Relaxed structures from a DFT study of Ni on Ga's site at the perfect screw dislocation in GaP (F-43m)

They can include metastable forms and reference structures, such as a clean host or a free molecule. Learned potentials proposed many of the starting structures, and made any amorphous part.

The defect in the dipole's cell (Ga287NiP288, charge -1), relaxed in r2SCAN:
576
Lattice="20.4179 -18.8984 1.9269 19.8643 18.8984 -1.9277 0 0 15.4207" pbc="T T T"
Ga 28.947 9.831 -0.932
P 13.313 8.98 -0.718
P 26.706 9.093 -0.721
Ga 13.308 6.624 -0.649
Ga 15.536 9.784 -0.573
Ga 24.451 13.033 -0.569
P 17.797 5.885 -0.482
P 24.483 5.942 -0.538
Ga 20.02 6.693 -0.465
P 20.009 9.055 -0.505
Ga 22.234 9.863 -0.542
P 15.538 12.141 -0.538
P 22.225 12.225 -0.483
Ga 17.754 12.953 -0.451
Ga 17.827 3.527 -0.342
P 17.73 15.312 -0.306
Ga 19.939 16.135 -0.28
Ga 39.138 0.379 0.036
P 19.868 18.49 -0.021
Ga 5.561 0.461 0.099
Ga 28.864 0.5 0.274
P 24.702 -3.507 0.356
Ga 13.578 -2.844 0.366
P 5.473 2.808 0.37
Ga 34.577 3.455 0.42
Ga 26.933 -2.697 0.479
P 32.361 2.613 0.581
Ga 7.698 3.561 0.606
Ga 11.351 -6.056 0.744
P 11.395 -3.736 0.662
P 7.701 5.932 0.706
P 29.222 -6.684 0.79
Ga 30.08 6.671 0.875
P 9.942 9.045 0.939
P 30.084 9.039 0.948
Ga 9.933 6.681 1.022
P 9.09 -6.705 1.076
Ga 31.452 -5.938 1.13
P 27.828 5.987 1.175
Ga 12.185 9.785 1.166
Ga 25.591 9.88 1.245
P 12.237 2.68 1.292
Ga 27.839 3.649 1.254
P 14.439 5.857 1.325
P 25.591 12.249 1.313
P 31.296 -3.605 1.411
Ga 16.666 6.655 1.423
Ga 23.367 6.725 1.397
P 16.659 9.015 1.374
P 23.361 9.088 1.37
Ga 18.882 9.823 1.423
Ga 14.411 12.929 1.376
P 4.553 -3.5 1.524
Ga 6.766 -2.663 1.455
P 10.301 -0.553 1.502
P 25.626 2.796 1.521
Ga 14.454 3.495 1.468
P 21.143 5.916 1.47
P 18.872 12.183 1.473
Ga 21.091 12.993 1.469
Ga 33.556 -2.858 1.593
P 18.951 2.739 1.621
Ga 21.167 3.554 1.606
P 21.057 15.352 1.621
Ga 12.44 0.355 1.843
Ga 25.591 0.424 1.822
P 33.484 -0.499 1.864
P 16.824 -0.436 1.947
P 23.407 -0.382 1.905
Ga 2.193 0.423 1.931
Ga 19.031 0.385 1.896
P 6.684 -0.323 2.006
Ga 35.729 0.33 1.95
P 19.218 -16.161 2.21
Ga 21.433 -15.336 2.221
P 21.342 -3.547 2.195
Ga 16.889 -2.794 2.186
Ga 23.562 -2.731 2.23
P 19.15 -6.718 2.345
Ga 21.374 -5.905 2.346
P 14.675 -3.608 2.313
P 35.712 2.685 2.303
Ga 4.361 3.595 2.309
P 21.418 -12.974 2.351
Ga 16.932 -12.257 2.398
Ga 23.642 -12.159 2.421
P 16.932 -9.892 2.446
P 23.651 -9.792 2.446
Ga 19.157 -9.081 2.395
Ga 14.684 -5.968 2.443
P 28.264 -3.344 2.438
P 14.706 -13.069 2.495
P 25.905 -6.594 2.489
Ga 10.197 -2.802 2.499
Ga 25.881 -8.963 2.569
Ga 28.153 -5.737 2.635
P 8.824 2.888 2.619
Ga 31.214 3.473 2.642
Ga 12.458 -9.116 2.656
P 12.462 -6.758 2.669
P 31.221 5.85 2.734
Ga 28.915 0.512 2.889
Ga 8.742 0.567 2.894
Ga 28.951 9.848 2.924
P 11.079 5.876 3.016
P 32.614 -6.767 3.064
Ga 7.965 -5.865 3.063
P 28.969 2.853 3.137
Ga 11.077 3.504 3.116
Ga 26.714 6.73 3.149
P 13.302 9.018 3.143
P 26.713 9.094 3.145
P 7.987 -3.486 3.222
Ga 13.309 6.654 3.212
Ni 30.345 -2.798 3.253
P 24.486 5.947 3.319
P 20.008 9.049 3.349
Ga 15.533 9.799 3.285
Ga 22.232 9.857 3.313
P 15.527 12.157 3.322
Ga 24.449 13.025 3.28
P 34.822 -3.615 3.448
Ga 24.508 3.585 3.439
P 17.791 5.875 3.373
Ga 20.015 6.687 3.389
P 22.224 12.218 3.37
Ga 17.746 12.963 3.409
Ga 3.404 -2.724 3.509
P 15.59 2.701 3.454
Ga 17.814 3.513 3.514
Ga 37.024 -2.798 3.56
P 22.291 2.775 3.551
P 17.717 15.324 3.556
Ga 19.927 16.141 3.583
P 26.818 -0.311 3.736
P 3.264 -0.377 3.839
P 20.152 -0.408 3.844
P 36.956 -0.441 3.808
Ga 15.631 0.354 3.815
Ga 22.347 0.418 3.815
P 19.842 18.497 3.846
P 13.383 -0.46 3.917
Ga 32.484 0.251 3.936
Ga 5.444 0.431 3.92
Ga 39.158 0.383 3.854
P 22.564 -16.12 4.124
P 18.014 -3.584 4.126
Ga 20.229 -2.764 4.096
Ga 18.072 -15.394 4.167
P 24.741 -3.488 4.201
Ga 13.526 -2.811 4.221
Ga 26.987 -2.65 4.227
P 5.487 2.803 4.225
P 18.061 -13.028 4.304
Ga 20.286 -12.21 4.286
P 20.286 -9.846 4.323
P 22.514 -6.668 4.294
Ga 18.034 -5.943 4.267
P 30.367 -0.747 4.283
Ga 34.563 3.455 4.292
P 24.765 -12.943 4.353
Ga 15.814 -9.115 4.39
Ga 22.514 -9.031 4.356
P 15.813 -6.754 4.355
Ga 24.745 -5.848 4.372
Ga 13.587 -12.281 4.468
Ga 26.99 -12.144 4.519
P 13.591 -9.92 4.535
P 26.999 -9.783 4.518
P 11.279 -3.511 4.498
P 32.345 2.619 4.469
Ga 7.69 3.683 4.499
P 29.254 -6.639 4.628
Ga 11.301 -5.908 4.593
P 7.686 6.015 4.572
Ga 29.234 -9.005 4.728
Ga 30.075 6.661 4.722
P 30.081 9.031 4.795
P 9.942 9.073 4.788
P 9.082 -6.679 4.937
Ga 31.507 -5.926 4.936
P 31.577 -3.587 4.937
Ga 9.938 6.707 4.87
P 27.843 5.918 5.039
Ga 12.172 9.836 5.03
Ga 27.849 3.542 5.144
Ga 25.581 9.885 5.097
P 12.225 2.632 5.176
P 14.434 5.84 5.175
P 16.658 9.012 5.225
P 23.356 9.083 5.226
P 25.576 12.245 5.172
Ga 14.406 12.936 5.248
Ga 6.784 -2.698 5.283
Ga 14.447 3.47 5.331
P 21.139 5.917 5.325
Ga 16.662 6.649 5.277
Ga 23.362 6.72 5.254
Ga 18.883 9.822 5.277
P 18.876 12.184 5.325
Ga 21.097 12.997 5.321
P 4.56 -3.514 5.372
Ga 33.743 -2.847 5.411
P 25.618 2.808 5.38
Ga 8.714 0.527 5.513
P 18.95 2.738 5.471
Ga 21.166 3.556 5.457
P 21.068 15.358 5.472
Ga 25.713 0.459 5.648
P 33.779 -0.49 5.723
P 16.82 -0.444 5.741
Ga 19.018 0.382 5.718
P 6.577 -0.371 5.794
P 23.494 -0.366 5.759
Ga 2.185 0.421 5.816
Ga 35.92 0.362 5.799
Ga 12.351 0.319 5.912
Ga 16.881 -2.798 6.025
P 19.221 -16.161 6.056
Ga 21.435 -15.342 6.069
P 14.668 -3.615 6.136
P 21.366 -3.538 6.052
Ga 23.594 -2.717 6.078
Ga 4.356 3.589 6.149
P 21.418 -12.981 6.203
P 19.158 -6.713 6.203
Ga 21.385 -5.899 6.201
P 35.753 2.703 6.151
Ga 16.93 -12.256 6.255
Ga 23.641 -12.169 6.274
P 16.934 -9.889 6.305
P 23.64 -9.809 6.298
Ga 19.16 -9.077 6.251
P 25.87 -6.648 6.341
Ga 14.682 -5.976 6.282
P 28.119 -3.494 6.315
P 14.704 -13.068 6.361
Ga 25.87 -9.008 6.418
P 8.819 2.768 6.407
Ga 12.454 -9.121 6.477
P 12.454 -6.758 6.464
Ga 28.105 -5.851 6.496
Ga 31.174 3.481 6.515
Ga 10.195 -2.895 6.567
P 30.422 -0.548 6.583
P 31.204 5.857 6.592
Ga 30.385 -2.879 6.831
Ga 28.947 9.831 6.776
Ga 7.944 -5.877 6.931
P 10.288 -0.569 6.907
Ga 11.038 3.508 6.942
P 11.064 5.876 6.861
P 32.586 -6.694 6.952
Ga 26.706 6.738 6.977
P 13.304 9.003 6.977
P 26.706 9.094 6.987
P 7.946 -3.513 7.109
P 28.957 2.755 7.062
Ga 13.303 6.641 7.053
Ga 15.533 9.789 7.138
Ga 24.45 13.033 7.142
P 17.798 5.885 7.228
P 24.484 5.942 7.173
Ga 20.02 6.694 7.245
P 20.01 9.055 7.206
Ga 22.234 9.863 7.168
P 15.533 12.147 7.175
P 22.224 12.226 7.229
P 34.827 -3.611 7.348
P 15.616 2.706 7.313
Ga 24.502 3.58 7.31
Ga 17.752 12.956 7.262
Ga 37.026 -2.794 7.443
Ga 3.418 -2.717 7.359
P 22.283 2.773 7.403
Ga 17.827 3.527 7.368
P 17.734 15.315 7.416
Ga 19.942 16.135 7.438
Ga 32.483 0.304 7.562
Ga 22.336 0.415 7.64
P 3.344 -0.366 7.698
P 20.125 -0.405 7.685
P 26.72 -0.372 7.667
P 36.956 -0.44 7.724
Ga 15.791 0.363 7.665
Ga 39.149 0.385 7.742
P 19.868 18.491 7.69
P 13.639 -0.487 7.753
Ga 5.561 0.46 7.809
Ga 20.22 -2.761 7.941
P 22.557 -16.12 7.982
Ga 18.096 -15.372 8.019
P 18.001 -3.577 7.975
Ga 28.857 0.511 7.979
Ga 20.294 -12.205 8.138
Ga 18.026 -5.939 8.119
P 24.72 -3.512 8.071
Ga 13.577 -2.844 8.076
Ga 26.953 -2.701 8.147
P 5.473 2.807 8.08
Ga 34.58 3.464 8.13
P 18.073 -13.015 8.157
P 24.762 -12.948 8.211
P 20.289 -9.845 8.178
Ga 15.804 -9.109 8.245
Ga 22.514 -9.036 8.212
P 15.801 -6.745 8.21
P 22.51 -6.676 8.152
Ga 24.739 -5.869 8.232
Ga 13.573 -12.265 8.324
P 32.364 2.626 8.291
Ga 7.698 3.56 8.315
Ga 26.982 -12.139 8.405
P 13.572 -9.893 8.388
P 26.989 -9.784 8.39
P 11.394 -3.736 8.371
P 7.7 5.93 8.415
P 29.228 -6.665 8.503
Ga 11.35 -6.056 8.453
Ga 29.231 -9.031 8.598
Ga 30.08 6.676 8.583
P 9.939 9.042 8.649
Ga 9.932 6.677 8.731
P 30.084 9.042 8.657
P 9.09 -6.704 8.785
Ga 31.448 -5.89 8.853
P 27.826 5.999 8.886
Ga 12.18 9.787 8.869
P 31.426 -3.506 8.955
P 12.236 2.681 8.999
Ga 27.833 3.666 8.966
P 14.437 5.859 9.025
Ga 25.592 9.88 8.954
P 25.592 12.248 9.023
Ga 16.664 6.656 9.132
Ga 23.367 6.725 9.108
P 16.657 9.016 9.083
P 23.361 9.088 9.08
Ga 18.88 9.823 9.134
Ga 14.404 12.93 9.089
P 4.551 -3.501 9.237
Ga 6.763 -2.664 9.166
P 10.3 -0.553 9.212
P 25.627 2.794 9.234
Ga 14.452 3.496 9.173
P 21.144 5.916 9.18
P 18.87 12.183 9.185
Ga 21.089 12.993 9.18
Ga 33.665 -2.814 9.255
P 18.951 2.738 9.33
Ga 21.167 3.553 9.316
P 21.052 15.351 9.341
Ga 25.589 0.419 9.541
P 33.52 -0.462 9.562
P 23.406 -0.382 9.618
Ga 2.194 0.42 9.642
Ga 12.439 0.355 9.552
Ga 19.031 0.384 9.604
P 16.824 -0.437 9.655
P 6.681 -0.325 9.718
Ga 35.762 0.352 9.653
P 19.222 -16.157 9.916
Ga 21.436 -15.337 9.929
P 21.342 -3.548 9.902
Ga 16.89 -2.794 9.893
Ga 23.561 -2.73 9.937
P 14.675 -3.608 10.021
P 35.726 2.702 10.011
Ga 4.358 3.587 10.02
P 21.415 -12.977 10.06
Ga 16.934 -12.254 10.107
Ga 23.638 -12.17 10.13
Ga 19.158 -9.08 10.104
P 19.15 -6.718 10.054
Ga 21.374 -5.907 10.054
P 14.708 -13.062 10.205
P 16.932 -9.889 10.155
P 23.638 -9.808 10.156
P 25.869 -6.637 10.208
Ga 14.685 -5.968 10.151
P 28.133 -3.481 10.224
Ga 10.197 -2.802 10.209
Ga 25.865 -8.997 10.282
P 8.822 2.885 10.33
Ga 31.218 3.486 10.346
Ga 12.459 -9.115 10.365
P 12.463 -6.757 10.378
Ga 28.112 -5.855 10.378
P 31.221 5.86 10.443
Ga 8.741 0.565 10.605
Ga 28.883 0.553 10.583
Ga 28.952 9.849 10.634
P 11.078 5.871 10.726
P 32.601 -6.757 10.777
Ga 7.965 -5.865 10.773
Ga 11.075 3.5 10.825
P 13.301 9.008 10.844
P 7.987 -3.487 10.932
P 28.965 2.879 10.85
Ga 13.309 6.646 10.915
Ga 26.711 6.735 10.862
P 26.713 9.097 10.856
Ga 30.342 -2.81 10.97
P 24.485 5.947 11.03
Ga 15.529 9.796 10.994
Ga 22.232 9.856 11.023
P 15.522 12.156 11.032
Ga 24.45 13.023 10.991
Ga 24.506 3.585 11.15
P 17.79 5.874 11.081
Ga 20.014 6.686 11.098
P 20.007 9.047 11.058
P 22.225 12.217 11.08
Ga 17.741 12.962 11.12
P 34.807 -3.611 11.165
Ga 3.401 -2.726 11.224
P 15.588 2.701 11.161
Ga 17.813 3.513 11.223
Ga 37.017 -2.797 11.282
P 22.289 2.775 11.261
P 17.695 15.322 11.281
Ga 19.912 16.139 11.301
P 36.958 -0.439 11.52
P 26.82 -0.329 11.457
Ga 15.63 0.354 11.523
Ga 22.342 0.418 11.528
P 13.382 -0.46 11.626
P 3.26 -0.379 11.552
P 20.149 -0.408 11.553
Ga 32.57 0.338 11.637
Ga 5.441 0.427 11.633
Ga 39.161 0.383 11.566
P 19.836 18.495 11.561
P 22.562 -16.123 11.834
P 18.011 -3.584 11.834
Ga 20.224 -2.764 11.803
Ga 18.084 -15.384 11.874
P 24.697 -3.5 11.926
Ga 13.527 -2.811 11.929
P 5.483 2.798 11.938
P 18.064 -13.021 12.014
Ga 20.288 -12.209 11.996
P 20.283 -9.846 12.034
P 22.502 -6.674 12.007
Ga 18.034 -5.943 11.977
Ga 26.917 -2.671 12.002
P 30.434 -0.57 11.988
Ga 34.589 3.485 12.001
P 24.758 -12.953 12.064
Ga 15.815 -9.113 12.1
Ga 22.509 -9.036 12.068
P 15.813 -6.752 12.065
Ga 24.73 -5.862 12.093
Ga 13.589 -12.274 12.177
Ga 26.983 -12.164 12.232
P 13.592 -9.915 12.244
P 26.984 -9.808 12.234
P 11.28 -3.512 12.207
P 32.375 2.67 12.176
Ga 7.686 3.674 12.212
Ga 11.302 -5.908 12.302
P 7.681 6.003 12.286
P 29.229 -6.7 12.366
Ga 30.075 6.663 12.434
Ga 29.221 -9.057 12.453
P 9.939 9.046 12.51
P 30.081 9.032 12.507
P 9.082 -6.679 12.647
Ga 9.935 6.686 12.587
Ga 31.492 -6.057 12.704
P 31.518 -3.744 12.832
P 27.842 5.923 12.752
Ga 12.181 9.777 12.755
Ga 25.581 9.885 12.809
P 12.224 2.63 12.887
Ga 27.846 3.55 12.861
P 14.433 5.836 12.884
P 16.658 9.01 12.933
P 23.356 9.083 12.936
P 25.577 12.244 12.883
Ga 6.785 -2.7 12.994
Ga 14.447 3.468 13.04
P 21.138 5.916 13.035
Ga 16.66 6.646 12.986
Ga 23.361 6.72 12.964
Ga 18.882 9.82 12.985
P 18.876 12.182 13.032
Ga 14.398 12.923 12.96
Ga 21.097 12.995 13.03
P 4.562 -3.515 13.083
Ga 33.699 -2.858 13.114
P 25.617 2.806 13.089
Ga 8.714 0.523 13.224
P 18.948 2.738 13.181
Ga 21.164 3.556 13.167
P 21.068 15.357 13.18
P 33.771 -0.499 13.436
Ga 19.015 0.382 13.429
Ga 25.709 0.457 13.366
P 6.576 -0.373 13.505
P 16.818 -0.443 13.451
P 23.487 -0.365 13.469
Ga 2.18 0.418 13.53
Ga 35.919 0.352 13.513
Ga 12.352 0.318 13.622
Ga 16.88 -2.798 13.735
P 19.222 -16.161 13.767
Ga 21.435 -15.344 13.78
P 14.668 -3.615 13.846
P 21.346 -3.539 13.765
Ga 23.564 -2.716 13.802
P 21.415 -12.984 13.914
P 19.154 -6.712 13.915
Ga 21.378 -5.899 13.915
P 35.752 2.697 13.861
Ga 4.352 3.586 13.861
Ga 16.939 -12.245 13.966
Ga 23.638 -12.174 13.986
P 16.936 -9.882 14.017
P 23.632 -9.815 14.01
Ga 19.161 -9.074 13.964
Ga 14.682 -5.975 13.993
P 14.715 -13.048 14.072
Ga 25.861 -9.019 14.132
P 25.853 -6.66 14.057
P 28.078 -3.511 14.052
P 8.819 2.763 14.12
Ga 12.454 -9.12 14.188
P 12.454 -6.758 14.175
Ga 28.086 -5.871 14.223
Ga 31.178 3.486 14.231
Ga 10.197 -2.896 14.278
P 30.426 -0.614 14.302
P 31.206 5.86 14.303
Ga 7.945 -5.878 14.641
P 10.289 -0.571 14.618
P 11.065 5.868 14.578
P 32.602 -6.775 14.682
Ga 30.33 -2.951 14.692
Ga 11.038 3.502 14.656
Ga 26.706 6.737 14.691
P 7.948 -3.514 14.819
P 28.963 2.742 14.762
P 15.615 2.707 15.024
Ga 24.501 3.58 15.02
P 34.752 -3.623 15.075
Ga 3.418 -2.717 15.068
P 22.282 2.774 15.113
Ga 36.974 -2.804 15.164
Ga 32.476 0.286 15.284
P 3.344 -0.367 15.409
P 20.122 -0.404 15.396
P 26.719 -0.372 15.369
P 36.94 -0.449 15.443
Ga 15.791 0.364 15.376
Ga 22.333 0.415 15.352
P 13.64 -0.487 15.464
P 22.553 -16.122 15.694
Ga 18.096 -15.376 15.731
P 17.995 -3.577 15.688
Ga 20.212 -2.76 15.657
Ga 18.024 -5.938 15.833
P 18.073 -13.017 15.869
P 24.758 -12.952 15.923
Ga 20.294 -12.206 15.851
P 20.288 -9.846 15.89
Ga 22.513 -9.034 15.925
P 15.799 -6.744 15.922
P 22.506 -6.676 15.864
Ga 24.733 -5.861 15.948
Ga 13.575 -12.262 16.037
Ga 15.805 -9.108 15.958
Ga 26.977 -12.144 16.118
P 13.573 -9.891 16.1
P 26.982 -9.791 16.101
Ga 29.222 -9.042 16.312
